Computed values

| formula | case | theory | remark | infrared intensity (per cell, field normal to the surface) [km/mol] |
|---|---|---|---|---|
| clean (110) surface of molybdenum | band of the antisymmetric N-C stretch of CH3 bonded to N (mixed with the rock of CH3 bonded to N; one mode per cell) at the reacting site before the step NMe2* + H* → HNMe2 (earlier: HNMe2 dissociates at a bond to H), supercell cross-section 1.1 nm² | r2SCAN+rVV10 | not checked against measurements | 0.0 |
| amorphous InGaZnO4 surface carrying 6.9 × 10¹⁴ OH/cm² | band of the skeletal bend at O bonded to Al, C and Ga (mixed with the Al-O stretch of O bonded to Al, C and Ga; one mode per cell) at the reacting site before the step O-AlMe(OiPr)* + H2O → O-Al(OH)(OiPr)* + CH4 (earlier: AlMe2(OiPr) monomer binds at O-H and loses Me as CH4), supercell cross-section 1.2 nm² | rev-vdW-DF2 | not checked against measurements; one small patch, and a learned potential made the glass | 0.0 |
| Si3N4 (amorphous, surface NH2: 4.3 nm⁻², surface NH: 4.3 nm⁻²) | band of the C-H stretch of CH3 bonded to N (the highest in wavenumber of 3 such; 2 modes per cell) at the reacting site after the step N-H* + Hf(NMe2)4 → N-Hf(NMe2)3* + HNMe2, supercell cross-section 1.2 nm² | PBEsol | not checked against measurements; one small patch, and a learned potential made the glass; the product may have lower forms | 4.7 |
| amorphous SiO2 surface carrying 4.1 × 10¹⁴ OH/cm² | band of the C-C stretch of CH2 bonded to C and Si (mixed with the C-C stretch of CH3 bonded to C; rock of CH3 bonded to C; one mode per cell) at the reacting site after the step O-H* + O-Si(nPr)Cl2* → (O)2Si(nPr)Cl* + HCl (earlier: Si(nPr)Cl3 binds at O-H and loses Cl as HCl), supercell cross-section 1.5 nm² | r2SCAN+rVV10 | not checked against measurements; one small patch, and a learned potential made the glass; the product may have lower forms | 1.0 |
| Ge-topped Si(001)-2×1 surface, otherwise H-passivated | band of the twist of SiH2 bonded to two Ge (one mode per cell) at the reacting site before the step SiH2* → Si* + H2(g) (bridging the two atoms of one dimer (Ge and Ge)), supercell cross-section 2.4 nm² | r2SCAN+rVV10 | not checked against measurements | 0.0 |
| hydroxylated (-111)-oriented monoclinic HfO2 surface with 2.3 × 10¹⁴ terminal and 2.3 × 10¹⁴ bridging OH per cm² | band of the bend of OH bonded to two Hf (the higher in wavenumber of 2 such; 2 modes per cell) at the reacting site before the step O-H* + MoOCl4 → O-MoOCl3* + HCl, supercell cross-section 1.3 nm² | r2SCAN+rVV10 | not checked against measurements; other bonds also changed, which the equation doesn't show | 2.0 |
| clean (111) surface of rhodium | band of the Mo-Cl stretch of Cl bonded to Mo (one mode per cell) at the reacting site before the step MoO2Cl* → MoO2* + Cl* (earlier: MoO2Cl2 dissociates at its bond to Cl), supercell cross-section 1.0 nm² | r2SCAN+rVV10 | not checked against measurements | 41 |
| clean (110) surface of tungsten | band of the Mo-O stretch of O bonded to Mo and W (mixed with the W-O stretch of O bonded to Mo and W; one mode per cell) at the reacting site before the step MoO2Cl* → MoO2* + Cl* (earlier: MoO2Cl2 dissociates at its bond to Cl), supercell cross-section 1.1 nm² | r2SCAN+rVV10 | not checked against measurements; other bonds also changed, which the equation doesn't show | 3.9 |